{"compound": "Ba4Pd3", "space_group": "I-43d", "system": "(211) surface plane", "method": "r2SCAN meta-GGA", "adsorption energy of H by r2SCAN [eV]": -0.48}
{"compound": "SrNb4O6", "space_group": "P4/mmm", "system": "(001) surface", "method": "r2SCAN meta-GGA", "adsorption energy of F by r2SCAN [eV]": -2.624}
{"compound": "CaPo", "space_group": "Fm-3m", "method": "QSGW with the vertex", "band gap by QSGW with the vertex [eV]": 2.99, "least direct gap by QSGW with the vertex [eV]": 3.09}
{"compound": "Ti5TaN6", "space_group": "C2/m", "system": "Te in dilute solid solution", "method": "r2SCAN meta-GGA", "heat of solution of Te on N's site [eV]": 7.73, "heat of solution of Te on N's site at saturation [eV]": 8.19, "change of volume by one atom of Te on N's site [Å³]": 22.9}
{"compound": "TmPd6Bi", "space_group": "P4/mmm", "method": "r2SCAN meta-GGA", "volume [Å³ per atom]": 16.9}
{"compound": "Si64O", "space_group": "R-3m", "system": "NSP calculation", "method": "r2SCAN meta-GGA", "volume [Å³ per atom]": 20.1}
{"compound": "wolframite-type InNbO4", "system": "neutral O-site vacancy (VO), O-rich", "method": "r2SCAN meta-GGA", "defect formation energy [eV]": 4.73}
{"compound": "CuZn2GaTe4", "space_group": "I-42m", "system": "(001) surface plane, slab: large", "method": "the study of adsorption in HSE06 (starting from r2SCAN's structures)", "adsorption energy of CO by HSE06 [eV]": -0.07}
{"compound": "Hf2TaGe2", "space_group": "P4/mbm", "system": "(211) surface", "method": "r2SCAN meta-GGA", "remark": "on (211), next to Hf and Ta", "energy of H2's fragments side by side in r2SCAN [eV]": -2.46}
{"compound": "wurtzite BeO", "space_group": "P63mc", "lab value": "shear modulus 162 GPa, Young's modulus 352 GPa", "method": "r2SCAN+rVV10", "shear modulus [GPa]": 167, "Young's modulus [GPa]": 403}
{"compound": "Mn2Pt5Ga", "space_group": "Pbam", "system": "neutral Mn-site vacancy (VMn)", "method": "r2SCAN meta-GGA", "change of the net moment by a vacancy [μB]": 4.64}
{"compound": "Ba2Y(BO3)2Cl", "space_group": "P21/m", "method": "an estimate of Ce³⁺'s light (r2SCAN+U ΔSCF and a learned potential's force constants, scaled to measurement)", "estimated energy of Ce³⁺'s 5d-4f emission [eV]": 3.08}